Calculated properties

compound; symmetry; theory; result
Cs4 La3 Pu1 Te8; R-3m; r²SCAN+rVV10; "cesium 5p occupation number per atom 6.0; centre of gravity of the occupied Cs 5p states with respect to the top of the valence band -8.65 eV; lanthanum 5d occupation number per atom 1.8; lanthanum 4f occupation number per atom 0.2; centre of gravity of the occupied La 4f states with respect to the top of the valence band -1.04 eV; plutonium 6d occupation number per atom 2.0"
Ag1 F6 Ti1; C2/m; r²SCAN+rVV10; highest spin moment in any atom-centred sphere 0.62 Bohr magnetons
NpF5; C2/c; r²SCAN+rVV10; "magnitude of the Np spin magnetic moment with spin-orbit coupling 1.59 Bohr magnetons; net spin moment with SOC 1.85 μB per formula unit"
C1 Nb6 P2; C2/m; r2SCAN; "Vzz(C) 0.24 ×10²¹ V/m²; η of the EFG at C 0.63; Vzz(P) 1.53 ×10²¹ V/m²; η of the EFG at P 0.14"